First-principles data

Ni2SeTe2 in P-1, (001) surface, 14.9 Å film / DFT (LDA) (remark: doubtful: it includes the strain energy of another functional's geometry) / surface energy: 0.37 J/m2
In4GaAs2Sb3 in I-4m2, (100)-oriented surface, 8.9 Å film / AM05 (remark: doubtful: it includes the strain energy of another functional's geometry) / surface energy: 0.41 J/m2
Sc2ZrO in P63/mmc, (11-20) surface, 4.7 Å film / MACE-MPA-0 (machine-learned potential) / surface energy: 1.37 J/m2
AuSn2Sb in R-3m, (10-10)-oriented surface, 6.1 Å film / DFT (r2SCAN) / surface energy: 0.47 J/m2
NiCu4Al2 in R3m, (11-20)-oriented surface, 5.3 Å film / DFT (r2SCAN) / surface energy: 1.57 J/m2
Ba3Sc2Bi4 in C2/m, (010)-oriented surface, 9.9 Å film / r2SCAN+SOC (remark: doubtful: it includes the strain energy of another functional's geometry) / surface energy: 0.65 J/m2
TaNb5Mo6 in Immm, (001)-oriented surface, 13.5 Å film / hybrid DFT (HSE06) (remark: doubtful: it includes the strain energy of another functional's geometry) / surface energy: 2.90 J/m2
CsCl-type GdAl, (110)-oriented surface, 5.1 Å film / DFT (r2SCAN) / surface energy: 1.01 J/m2
Li2TlAsS4 in I-42m, (100)-oriented surface, 6.6 Å film / DFT (PBEsol) / surface energy: 0.29 J/m2
WRuCu2Al6 in Amm2, (010) surface, 4.3 Å film / hybrid DFT (HSE06) (remark: doubtful: it includes the strain energy of another functional's geometry) / surface energy: 1.42 J/m2
Si3C2Ge in Pmn21, (110)-oriented surface, 8.9 Å film / DFT (PBEsol) / surface energy: 1.83 J/m2
Ti3Ru in P4/mmm, (110) surface, 8.6 Å film / PET-OMAD-S (machine-learned potential) / surface energy: 1.92 J/m2
La2Sc in R32, (10-10) surface, 5.3 Å film / DFT (LDA) (remark: doubtful: it includes the strain energy of another functional's geometry) / surface energy: 0.96 J/m2
TiV2 in P63/mmc, (10-10)-oriented surface, 4.3 Å film / DFT (r2SCAN) / surface energy: 2.20 J/m2
Ti3Ru2Sn3 in P-62m, (10-10) surface, 6.3 Å film / DFT (PBEsol) / surface energy: 1.89 J/m2
Zr2IrP in P21/m, (001)-oriented surface, 14.1 Å film / DFT (PBEsol) / surface energy: 1.99 J/m2
Cr2Co in I4/mmm, (101)-oriented surface, 9.4 Å film / MACE-MPA-0 (machine-learned potential) / surface energy: 2.73 J/m2
LuZn2 in Imma, (110)-oriented surface, 5.5 Å film / HISS (remark: doubtful: it includes the strain energy of another functional's geometry) / surface energy: 1.56 J/m2
Ba3ZnN2O in P4/mmm, (110)-oriented surface, 8.6 Å film / DFT (PBEsol) / surface energy: 0.41 J/m2
AgAuCuSn in P3m1, (11-20) surface, 6.3 Å film / rev-vdW-DF2 (remark: doubtful: it includes the strain energy of another functional's geometry) / surface energy: 0.83 J/m2
Nb2VSe4 in C2/m, (010) surface, 8.6 Å film / hybrid DFT (HSE06) (remark: not the ground state; doubtful: it includes the strain energy of another functional's geometry) / surface energy: 1.00 J/m2
InGa2P2Sb in Imm2, (010)-oriented surface, 10.3 Å film / DFT (r2SCAN) / surface energy: 0.66 J/m2
Li4SeO5 in C2/c, (001)-oriented surface, 15.5 Å film / SevenNet-l3i5 (machine-learned potential) / surface energy: 0.58 J/m2
RbK2I3 in Immm, (100)-oriented surface, 10.0 Å film / DFT (PBEsol) / surface energy: 0.18 J/m2